Calculations on gaseous BCl2(OSiH3) (name: dichloro(siloxy)borane) with binary-encounter-Bethe (BEB) theory on G0W0 levels//ωB97X-D3(BJ) (remark: not checked against measurements) yield an ionization rate constant K_iz for Maxwellian electrons at T_e = 2 eV of 1.8e-16 m³/s, an ionization rate constant K_iz for Maxwellian electrons at T_e = 3 eV of 1.9e-15 m³/s, an ionization rate constant K_iz for Maxwellian electrons at T_e = 5 eV of 1.5e-14 m³/s and an ionization rate constant K_iz for Maxwellian electrons at T_e = 10 eV of 9e-14 m³/s.
With r²SCAN, we obtain for an O atom (bonded to 4 Zn; 3.04 Å from the defect) at an O vacancy holding one H (charge -1; as H on metal; the missing O was bonded to 1 In and 2 Zn; nearest metals Zn at 1.7 Å, Zn at 1.9 Å, In at 2.1 Å, Zn at 3.3 Å and Zn at 3.5 Å) in amorphous In-Zn mixed oxide with a molar In-to-Zn ratio of 1:1 (remark: not checked against measurements; a learned potential made the glass; it may ionize in a larger cell; metals trap two of the electrons, and in HSE06 such forms are almost never as stable as charge +1; without the cell's charged background, about 0.2 eV higher per unit of positive charge; with the core hole its sign may differ) a ΔE_B(O 1s, initial state) with respect to the pristine-film O average of 0.04 eV and an initial-state O 1s core-level binding energy shift relative to the same atom in the defect-free structure of -0.02 eV.
Calculations on an O atom (bonded to 4 In; 2.76 Å from the defect) at an O vacancy holding one H (charge -1; as H on metal; the missing O was bonded to 3 In; nearest metals In at 1.8 Å, In at 2.0 Å, In at 3.0 Å, In at 3.5 Å and Zn at 3.5 Å) in amorphous In-Zn oxide (In:Zn = 2:1) with HSE06 on r²SCAN geometries (remark: such values missed their lab check; a learned potential made the glass; it may ionize in a larger cell; metals trap two of the electrons, and in HSE06 such forms are almost never as stable as charge +1; includes a lasting rearrangement of the glass) yield a ¹⁷O quadrupole coupling constant (C_Q) of -1.77 MHz.
With r²SCAN+rVV10, we obtain for a surface Pt atom (bonded to 9 Pt, and to Hf of the adsorbate; 0.1 Å above the adsorbate-free surface's top heavy atom; one of 2 alike) beside the adsorbed product of the step Hf(NMe2)4 → Hf(NMe2)3* + NMe2* on bare (111)-oriented platinum surface (coverage 0.94 per nm²) (remark: the program warned about the relaxation's electronic state; the product may have lower forms) a lower end of the Pt–Pt bond-length range of 2.74 Å, a maximum bond distance r_max(Pt–Pt) of 2.86 Å and a distance from surface Pt to the bonded Hf atom of the adsorbate of 2.80 Å.
With r²SCAN, we obtain for Al on C's site next to interstitial C in C (Fd-3m) (charge -2, Cs symmetry, local vibrational mode: the 2nd highest of 5 found about its light atoms) (remark: the defect has a further local mode, which wasn't calculated) an ω_harm of 1610 cm⁻¹ and a harmonic wavenumber ν̃ with the defect's carbon-12 atom replaced by carbon-13 of 1577 cm⁻¹.
Calculations on an unsupported 8-cation-layer HfO2 (-101) slab cleaved from the monoclinic P21/c phase (with 5 H2O taken up on each face per 35 Å² cell) with r²SCAN+rVV10 (remark: not checked against measurements) yield a tensile surface stress along the 5.18 Å in-plane lattice vector (compression negative) of -0.27 N/m and a shear surface stress along the 5.18 Å cell edge (absolute value) of 0.01 N/m.
With HSE06, we obtain for the S–vacancy complex (S(N)–v(Al)) in wurtzite aluminium nitride (P6_3mc) (charge 0, spin 1, about Cs symmetry, nucleus: S with 3 Al at 2.25 Å, part of the defect, 2.98 Å from the atom with the most spin) (remark: the isotropic part lacks core polarization) a smallest-magnitude principal value of the ³³S hyperfine tensor of 22.3 MHz, a ³³S principal hyperfine coupling constant of intermediate magnitude of 24.7 MHz and a ³³S A-tensor eigenvalue with the largest absolute value of 33.0 MHz.
With r²SCAN-D4//ωB97X-D3(BJ), we obtain for the gas-phase oxidative addition of H2O to Co(CH2CHCH2)(CO)2 to form CoH(CH2CHCH2)(OH)(CO)2 (remark: the same calculation in ωB97M-V missed its lab check on transition metals' reaction enthalpies; a species has a lower, rearranged form; the path may end in a higher isomer of the product) an enthalpy of reaction at 298 K of 58.1 kJ mol⁻¹.
Calculations on an N vacancy with added H near the interface of SiO2 on the polar faces of GaN (1.3 Å into the GaN from interface 1, the Ga face, (0001), of GaN against SiO2) with HISS (remark: one site in one model; one charge is only metastable; the passivant doesn't stay bonded at the defect; includes a wider rearrangement of the stack; its depth differs with its charge; the same calculation in HSE06 missed its lab check) yield an energy of the 0/-1 transition level relative to the valence-band edge of GaN of 4.96 eV and an energy of the 0/-2 transition level relative to the valence-band edge of GaN of 4.32 eV.
With r²SCAN, we obtain for a vacancy of Se next to interstitial H in zinc-blende ZnSe (F-43m) (charge -1, C2v symmetry, local vibrational mode: the highest of 3, an asymmetric Zn-H-Zn stretch) (remark: the cell may be too small; rough, as the stretch pulls hard on its neighbours) an ω_harm of 1398 cm⁻¹, a harmonic vibrational frequency (64-site supercell, single k-point) of 1406 cm⁻¹ and a harmonic frequency with the defect's H replaced by D of 992 cm⁻¹.
With LDA on r²SCAN+rVV10 geometries, we obtain for a free-standing β-Ga2O3 (100) slab (C2/m phase) with 6 cation layers (indexed on a 12.2 × 3.0 × 5.8 Å cell, 2×1 cell, bare, doped with 2 Mg for Ga and 1 O vacancy per 35 Å² cell, dopants in the second cation layer) (remark: the same calculation in r2SCAN+rVV10 missed its lab check) a segregation energy relative to the film centre, negative if favourable of -0.102 eV per Mg.
Calculations on IrAl (CsCl prototype), Σ3 (112)[1-10] symmetric tilt grain boundary, Ni on Al site (one solute atom per 0.88 nm²) with PBEsol (remark: not checked against measurements) yield an effect of solute on work of separation, per solute atom, Rice-Wang (positive = cohesion-enhancing, negative = embrittling), ground-state solute site on either fracture surface of 0.96 eV.
With RPBE//rev-vdW-DF2, we obtain for HF(ads) → F(ads) + H(ads) on Rh(111) with 11.9 F atoms per nm² preadsorbed (1.01 nm² cell) (remark: an adsorbed state may be short-lived; the barrier may be too high, as the path starts above the reactants' lowest state; a lower path, on which other bonds change too, may exist; only an estimate, as no saddle converged) an activation energy from the adsorbed reactant of 2.88 eV.
With transition-state theory with Eckart tunneling on PBE0-D3(BJ)//ωB97X-D3(BJ), we obtain for the gas-phase addition reaction Rh[MeC(NMe)2](CO)2 + SiH2Cl2 → RhH[MeC(NMe)2](SiHCl2)(CO)2 (Me-amd: N,N'-dimethylacetamidinate) (remark: the same calculation in ωB97M-V missed its lab check on rates; may be far slower at low pressure) a log₁₀[k_∞(100 °C)/(cm³ molec⁻¹ s⁻¹)] of -19.7, a log₁₀[k_∞(200 °C)/(cm³ molec⁻¹ s⁻¹)] of -18.8, a log₁₀[k_∞(300 °C)/(cm³ molec⁻¹ s⁻¹)] of -18.2 and a log₁₀[k_∞(400 °C)/(cm³ molec⁻¹ s⁻¹)] of -17.8.
Calculations on F loss from MoF6* to give MoF5* and F* on the Si-terminated (110) facet of Mo3Si already carrying 8.9 Si adatoms per nm² (1.35 nm² cell) with optB88-vdW//rev-vdW-DF2 (remark: the same calculation in rev-vdW-DF2 missed its lab check on clean surfaces' barriers; further bonds break past the saddle) yield an activation energy from the adsorbed reactant of 0.30 eV, an apparent activation energy relative to the gas-phase reactant of -1.63 eV and a ΔE_TS relative to the clean surface (gas-phase reference for both) of -0.07 eV.
Calculations on zinc- and molybdenum-codoped wurtzite GaN, with 25% and 8.33% of cation sites occupied, respectively (stress-free, one quasi-random Ga32Zn12Mo4N48 cell) with r²SCAN+rVV10 (remark: an electronic state is unsure) yield a mean bond distance of Mo to its bonded neighbours of 1.870 Å.
Calculations on the reaction Ni* + 2 F* + CH3OH(g) → Ni vacancy + NiF(OCH3)(g) + HF(g) at a top Ni atom (originally bonded to 5 F) on NiF2(110) (1.20 nm² cell) with r²SCAN+rVV10 (remark: this method missed its lab check on which materials etch) yield an overall reaction energy per atom removed of 5.67 eV.
Calculations on a Si atom (bonded to 4 O at 1.61 to 1.66 Å; bonded to the added O; 0.9 Å into the amorphous SiO2 from the interface) at interstitial O (charge -2; 0.3 Å into the amorphous SiO2 from the interface) in a stack of amorphous HfO2 on amorphous SiO2 with PBEsol ΔSCF on HSE06 geometries (remark: atoms' shifts narrowly missed their lab check; one small model of the interface; includes a wider rearrangement of the stack; atoms move off their sites; the frozen core made Si's shifts 12% too large in test molecules) yield a Si 2p core-level shift (CLS) referenced to the same atom in the defect-free cell of -0.41 eV, an initial-state component of the Si 2p CLS vs. the same atom in the defect-free cell of -0.45 eV and a final-state contribution to the Si 2p core-level shift relative to the same atom without the defect of 0.04 eV.
Calculations on the reaction Al-O + CH3OH → Al-OCH3 + H-O of one molecule with one Al-O bond in LaAlO3 glass (at one 1.72 Å bond picked for a low transition state, with the attacked Al bonded to 4 O, and the leaving O to 1 Al and 2 La at angles of 103° and 143° to the bond) with r²SCAN on r²SCAN+rVV10 geometries (remark: the same calculation in r2SCAN+rVV10 missed its lab check on reaction energies; a learned potential made the glass; other bonds change too; the search is unsure in glasses with a metal; the attacked bond doesn't fully break) yield a Δ_rE relative to the infinitely separated molecule and glass, negative if exoergic of 0.98 eV.
Calculations on oxygen vacancy with 2 incorporated hydrogen atoms near the interface of amorphous La2O3 on amorphous SiO2 (6.0 Å into the amorphous SiO2 from interface 1) with HISS (remark: one site in one model; the passivant doesn't stay bonded at the defect; includes a wider rearrangement of the stack; an unsure charge correction; not checked against measurements) yield an energy released on binding 2 free H atoms, for E_F = E_VBM of amorphous La2O3 of 9.39 eV.
With ωB97M-V/SMD//B3LYP-D4, we obtain for the SiF2–NH linkage (Si–N) in the cyclic silicon nitride cluster SiF2NH(SiH2NH)3 cleaved by HF together with H3O⁺ in aqueous solution (3 further explicit waters, etchant at 1 mol/L, its parts already together, associative path) (remark: this method missed its lab check; no saddle was found, so a constrained structure stands in for it) an electronic energy of the third saddle point (Si-N breaking) relative to the separated-reactant limit of -71.1 kJ mol⁻¹.
Calculations on an interstitial Pd atom (Pd(i)) in diamond cubic elemental silicon (neutral, 1e20 defects/cm³) with r²SCAN + T-matrix and Boltzmann transport (remark: this method missed its lab check; rough, as an atom is too loosely held to be harmonic) yield a κ_L reduction at 300 K of 63 % and an excess thermal resistivity at 300 K of 10 m K/kW.
Calculations on the reaction Co(tmeda)Cl2* → Co(tmeda)Cl* + Cl* on Si-terminated CoSi2(111) precovered with 6.1 I per nm² (1.49 nm² cell, tmeda: tetramethylethylenediamine) with harmonic transition-state theory on optB88-vdW//rev-vdW-DF2 (remark: the same calculation in rev-vdW-DF2 missed its lab check on clean surfaces' barriers; the layer rearranges into a higher form than its reference, and a lower one may exist; the search may have missed a lower arrangement of the layer; any barrier to entering the layer is left out; no saddle, and the path may rise further; may be too fast, as any rise to the separated fragments isn't counted) yield a log₁₀ of the reaction probability per gas-surface collision at 300 °C, without blocking by the layer of -10.1.
Calculations on antipolar o-HfO2 (Pbca) with 6.25% Er cation substitution compensated by 1.56% vacancies on the O sublattice (clamped to the polar phase's (111) plane at 0% biaxial strain, in its own lowest orientation, one quasi-random Hf30Er2O63 cell) with r²SCAN+rVV10 yield a cell volume normalized per cation site of 33.35 Å3 and an average in-plane stress (positive = tensile, negative = compressive) of 0.6 GPa.
Calculations on the band of the antisymmetric C-H stretch of CH3 bonded to three Ru (one mode per cell) at the reacting site after the step AlMe3 → AlMe2* + Me* on Ru(0001)-(2×2)-O (hcp hollow, 1/4 ML) (1.0 nm² cell) with rev-vdW-DF2 (remark: not checked against measurements; the product may have lower forms) yield a surface-normal component of the infrared intensity per cell of 0.1 km/mol.
With HSE06, we obtain for N migration by the interstitial mechanism in cubic Sc2O3 (Ia-3) (path: the lowest for long-range travel, charge +3) (remark: not checked against measurements) a diffusion energy barrier of 0.60 eV.
Calculations on an O atom (bonded to 3 In; 3.62 Å from the defect) at interstitial H (charge +1; as a hydroxyl; nearest metals Zn at 2.5 Å, Zn at 2.5 Å, In at 2.7 Å, In at 2.7 Å and In at 2.8 Å) in amorphous In-Zn mixed oxide with a molar In-to-Zn ratio of 5:1 with r²SCAN (remark: such values missed their lab check; a learned potential made the glass) yield a ¹⁷O quadrupole coupling constant (C_Q) of 4.43 MHz and an electric field gradient asymmetry parameter of 0.79.
Calculations on a C atom (bonded to 3 H and C; one of 2 alike) of intact adsorbed acetylacetone (enol) on hydroxylated hexagonal La2O3(0001), with 10.0 OH per nm² (coverage 0.83 per nm²) with r²SCAN+rVV10 (remark: one of several forms of this termination; the surface is metastable, as it has a lower form; at best metastable, as a reacted form is lower; a bond of the surface opens) yield a length of the C–H bond of 1.09 Å, a d(C–C) of 1.53 Å and a Δz above the uppermost heavy atom of the adsorbate-free surface of 2.0 Å.
With r²SCAN+rVV10, we obtain for zinc blende AlN with Be on 8.33% of the cation sites and Zr on 8.33% of the cation sites (stress-free, one quasi-random Al40Be4Zr4N48 cell) an average AIM (Bader) charge of Al of 2.49 e, an average AIM (Bader) charge of Zr of 2.26 e, an average AIM (Bader) charge of Be of 1.73 e and an average AIM (Bader) charge of N of -2.41 e.
With r²SCAN, we obtain for a Ga atom (bonded to 4 O; 3.54 Å from the defect) at an O vacancy holding one H (charge -1; as H on metal; the missing O was bonded to 3 Ga; nearest metals Ga at 1.7 Å, Ga at 1.7 Å, Ga at 1.7 Å, Ga at 3.5 Å and Ga at 3.7 Å) in a-InGaZnO (In:Ga:Zn = 1:4:1) (remark: such values missed their lab check; a learned potential made the glass; metals trap two of the electrons, and in HSE06 such forms are almost never as stable as charge +1) a ⁷¹Ga C_Q of -20.7 MHz and an electric field gradient asymmetry parameter of 0.23.
With r²SCAN+rVV10 on rescaled r²SCAN geometries, we obtain for phosphorus trapped by the aluminum vacancy in Mo3Al (Pm-3n) (P next to 12 Mo) (remark: not checked against measurements) a vacancy trapping energy of interstitial phosphorus neglecting zero-point energy (positive when trapping is favorable) of 8.15 eV and a zero-point-corrected vacancy binding energy E_bind of interstitial P (ZPE from r2SCAN, positive when binding is favorable) of 8.19 eV.
Calculations on acid hydrolysis of the Si–N bond in the silicon nitride cluster model SiF3-NHSiH3 by H3O⁺ in aqueous solution (4 further explicit waters, etchant at 1 mol/L, associative path) with ωB97M-V/SMD//B3LYP-D4 (remark: this method missed its lab check; probably too high, as the hydronium must stay beside the bond) yield a relative electronic energy of the pre-reactive complex (separated reactants set to zero) of -25.4 kJ mol⁻¹, an electronic energy change from the separated reactants to the first transition state (forming the Si-O bond) of -28.2 kJ mol⁻¹, a ΔE_el (separated reactants → INT1 adduct) of -34.7 kJ mol⁻¹, an electronic energy of TS2 (2 H transfers) relative to the separated reactants of -24.3 kJ mol⁻¹, an electronic energy of the adduct intermediate IM2 with respect to the separated reactants of -70.7 kJ mol⁻¹ and a product complex (PC) electronic energy relative to infinitely separated reactants of -111.9 kJ mol⁻¹.